Calculated properties

formula & symmetry & functional & remark & formation energy [eV/atom] \\
\hline
Ta$_{3}$HfCN$_{3}$ & Pm$\bar{3}$m & r2SCAN+rVV10 & doubtful: it includes the strain energy of another functional's geometry & -1.25 \\